{"compound": "Cd2ZnSe3", "space_group": "#44", "method": "phonons at Γ and the response to a field (r2SCAN+rVV10)", "static permittivity entered in the AMSET transport calculation": 9.8, "effective polar optical phonon energy [meV]": 27}
{"compound": "Zn8Zr7TiN16", "space_group": "#6", "method": "r²SCAN", "piezoelectric coefficient e33 along the direction of its maximum [C m⁻²]": 2.19, "d33,max [pC/N]": 35.8, "g33,max [mV m/N]": 153.8, "largest shear piezoelectric strain constant [pC/N]": 41.6, "piezoelectric d coefficient for hydrostatic loading [pC/N]": 9.8, "max. k_t² [%]": 17.8}
{"compound": "SrFe2O4", "space_group": "#4", "method": "r2SCAN, Reuss's bound at 300 K", "r2SCAN Reuss-averaged bulk modulus at 300 K [GPa]": 56.9}
{"compound": "orthorhombic-II ZrO2", "method": "r²SCAN", "heat of formation [eV/atom]": -3.65, "experiment": "ZrO2 (phase not stated): formation enthalpy = -1095 kJ/mol (298 K)"}
{"compound": "TaVRe2", "space_group": "#225", "method": "r²SCAN", "ratio of the two largest principal plasma energies (smaller/larger)": 1, "planar-surface αs [%]": 37, "daylight transmittance at a film thickness of 10 nm [%]": 19, "plasmonic quality factor −ε1/ε2 at 633 nm": 0.00, "reflectivity R(λ = 633 nm) [%]": 55, "absolute reflectance anisotropy between polarizations at 633 nm [points]": 0}
{"compound": "Ti2Nb2O9", "space_group": "#63", "method": "r²SCAN", "crystallographic density Dx [g/cm3]": 4.22, "E_coh [eV/atom]": 6.73}
{"compound": "TiGe7O16", "space_group": "#65", "method": "r²SCAN", "net magnetic moment μ [Bohr magnetons per atom]": 0.00}
{"compound": "ZnGaAlSiN4", "space_group": "#82", "system": "temperature: 600, bands: hse06, doping: 21", "method": "Boltzmann transport with scattering in proportion to the density of states (r2SCAN's bands fitted to HSE06's, with spin-orbit coupling)", "Seebeck coefficient α with DOS-proportional scattering at a p-type doping level of 10²¹ cm⁻³ and 600 K [uV/K]": 82}
{"compound": "K6MgCl8", "space_group": "#139", "method": "r²SCAN", "mean atomic volume [Å³ per atom]": 30.3}
{"compound": "LaNi5Ge2", "space_group": "Immm", "method": "r²SCAN", "bulk modulus B [GPa]": 143}
{"compound": "CaSn2N2", "space_group": "#166", "method": "r²SCAN", "shear modulus G [GPa]": 20, "Young's modulus [GPa]": 51}
{"compound": "Pb4TiGe3O12", "space_group": "R3m", "method": "DD-r2SCANH with spin-orbit coupling", "DD-r2SCANH minimum direct gap minus fundamental gap [eV]": 0.37}
{"compound": "Mg3NiO4", "space_group": "#221", "system": "temperature: 300", "method": "Boltzmann equation in r2SCAN+U", "mean phonon Γ/ω at 300 K (r2SCAN+U BTE) [%]": 0.90, "coherence fraction κC/κL at 300 K (r2SCAN+U, BTE) [%]": 2.00}
{"compound": "NaGaSb4", "space_group": "#22", "method": "DD-RSH-CAM with spin-orbit coupling", "computed band-gap energy [eV]": 0.92}
{"compound": "Mn3Te", "space_group": "#63", "system": "double counting: fixed, bands: r2scan, kelvin: 600", "method": "r2SCAN+DMFT at 600 K with a fixed double counting, paramagnetic, with an assumed rate for phonons", "DMFT resistivity at 600 K [μΩ-cm]": 278, "DMFT thermopower in the paramagnetic state at 600 K [uV/K]": -6}
{"compound": "Be7SiN6", "space_group": "R-3m", "method": "r²SCAN", "crystallographic density Dx [g/cm3]": 2.86, "energy above the lowest-energy combination of other phases [meV per atom]": 45, "E_coh [eV/atom]": 5.51}
{"compound": "Na4Ca4Mn8Sn3Sb5", "space_group": "#25", "method": "r²SCAN", "crystallographic density Dx [g/cm3]": 4.64, "energy above the lowest-energy combination of other phases [meV per atom]": 23, "E_coh [eV/atom]": 3.08, "total density of states (TDOS) at EF [per eV per atom]": 0.34}
{"compound": "CoBe3Al2", "space_group": "#194", "method": "PBEsol", "net magnetic moment μ [Bohr magnetons per atom]": 0.00}
{"compound": "PbSe4", "space_group": "#19", "method": "HSE06", "POP scattering rate of the carrier type with weaker POP scattering [per ps]": 71.6}
{"compound": "LaGaSnO5", "space_group": "Pbam", "method": "HSE06", "computed band-gap energy [eV]": 4.36}
{"compound": "MgZnTe2", "space_group": "#115", "system": "temperature: 300", "method": "r2SCAN+rVV10", "max. principal κL (300 K, BTE, r2SCAN) [W/(m·K)]": 12.30, "isotropic average of the lattice thermal conductivity tensor at 300 K without isotopic disorder (phonon Boltzmann equation, r2SCAN meta-GGA) [W/(m·K)]": 12.15, "Γ_4ph/Γ_total of heat-carrying phonons at 300 K (r2SCAN, BTE) [%]": 20.0, "phonon mean free path at 50% cumulative lattice thermal conductivity at 300 K (BTE, r2SCAN) [nm]": 217.7, "lattice thermal conductivity along the a axis at 300 K from the Boltzmann transport equation with r2SCAN [W/(m·K)]": 12.30, "b-axis lattice thermal conductivity at 300 K from the Boltzmann transport equation with r2SCAN [W/(m·K)]": 12.30}
{"compound": "LaPt3B", "space_group": "P4mm", "method": "r²SCAN", "crystallographic density Dx [g/cm3]": 14.55, "energy above the lowest-energy combination of other phases [meV per atom]": -46, "E_coh [eV/atom]": 6.41, "total density of states (TDOS) at EF [per eV per atom]": 0.11}
{"compound": "Fe3Pt7", "space_group": "#12", "method": "r²SCAN", "bulk modulus B [GPa]": 234}
{"compound": "Rb16HgZn4P8", "space_group": "#166", "method": "HSE06", "heat of formation [eV/atom]": -0.38}
{"compound": "GaSiAsSe", "space_group": "#160", "method": "r2SCAN+rVV10", "net magnetic moment μ [Bohr magnetons per atom]": 0.00}
{"compound": "IrTa3O9", "space_group": "#173", "method": "r2SCANh, of the electrons alone, at long wavelengths", "optical anisotropy Δn": 0.043, "refractive index (RI)": 2.408}
{"compound": "WO2", "space_group": "P212121", "system": "temperature: 300, grain: 50", "method": "Boltzmann equation in PET-MAD, on a structure that the potential relaxed and DFT didn't", "mean lattice thermal conductivity κL at 300 K (BTE, machine learning potential) [W/(m·K)]": 18.04, "MLIP-BTE lattice thermal conductivity κL in the best-conducting direction at 300 K [W/(m·K)]": 19.18, "lowest directional lattice thermal conductivity at 300 K from the Boltzmann transport equation with a machine-learning interatomic potential [W/(m·K)]": 16.30, "κL,max/κL,min at 300 K (MLIP, BTE)": 1.18, "Tr(κL)/3 of the isotope-pure crystal at 300 K from the phonon Boltzmann equation with an ML interatomic potential [W/(m·K)]": 18.17, "MLIP-predicted mean relative line width of the phonon modes at 300 K from the Peierls-Boltzmann equation [%]": 0.55}
{"compound": "K2CaPb(CO3)2F2", "space_group": "Pmm2", "method": "rev-vdW-DF2", "net magnetic moment μ [Bohr magnetons per atom]": 0.00}
{"compound": "Zr3B3N", "space_group": "#164", "method": "r²SCAN", "remark": "the magnetic order is undecided", "max. atomic moment [μ_B]": 0.11, "μ_0M_s [T]": 0.05, "absolute value of the spin polarization at EF [%]": 16}
{"compound": "W5B4C3", "space_group": "#187", "method": "r²SCAN", "shear modulus G [GPa]": 289, "Young's modulus [GPa]": 687}
{"compound": "TaNbN2", "space_group": "#187", "method": "r2SCAN, from the Fermi surface", "average plasma frequency [eV]": 1.08}
{"compound": "Ba3NiO4", "space_group": "P42/mmc", "method": "r2SCAN+U", "crystallographic density Dx [g/cm3]": 6.27, "energy above the lowest-energy combination of other phases [meV per atom]": 35}